Within GGA-PBEsol, neutral interstitial N (N_{i}) in Mo2Rh5Co (No. 38) (cell size N_atoms = 32) (remark: doubtful) is found to have a M_tot per cell of 1.454 μB.
Within DFT-LDA, a neutral vacancy on the Cl sublattice (V_{Cl}) (next to 5 Li) in Li5CrCl8 (No. 65) (cell size N_atoms = 28) is found to have a M_tot per cell of 7 μB and a largest local spin magnetic moment μ_spin of 3.303 μB.
A vanadium substitutional on Sn in 1T-SnSe2 (No. 164) (x_V = 25%) was studied in r2SCAN+D3(BJ) (remark: doubtful: the moment doesn't fit the electron count, so bands are partly filled on this k-mesh), where its M_tot per cell equals 1.594 μB and its largest local spin magnetic moment μ_spin equals 1.631 μB.
A neutral In vacancy (site 3 of 4) in In4GaAl3N8 (Pm) (32-atom cell) was studied in r2SCAN+rVV10, where its M_tot per cell equals 3 μB and its largest local spin magnetic moment μ_spin equals 0.631 μB.
Within GGA-PBEsol, a neutral H vacancy in a sheet of LiH2N (48-atom cell) is found to have a M_tot per cell of 1 μB.
A B substitutional on P (B_{P}) (site 4 of 4) in β-ZnP2 (1 of 16 replaced) was studied in r2SCAN meta-GGA (remark: doubtful: the moment doesn't fit the electron count, so bands are partly filled on this k-mesh), where its M_tot per cell equals 1.103 μB and its largest local spin magnetic moment μ_spin equals 0.207 μB.
Within r2SCAN meta-GGA, a neutral vacancy on the Hf sublattice (V_{Hf}) in HfSn2SiO8 (No. 119) (cell size N_atoms = 48) is found to have a M_tot per cell of 4 μB and a largest local spin magnetic moment μ_spin of 0.431 μB.
A Si substitutional on Sb (Si_{Sb}) (site 3 of 3) in ScGeSb3Te7 (No. 156) (1 of 9 replaced) was studied in r2SCAN+rVV10 (remark: doubtful: the moment doesn't fit the electron count, so bands are partly filled on this k-mesh), where its M_tot per cell equals 0.556 μB and its largest local spin magnetic moment μ_spin equals 0.090 μB.